DFT results

compound  space group  functional  calculated Eg [eV]
magnesium zinc selenide Mg11ZnSe12  P3m1  HSE  2.9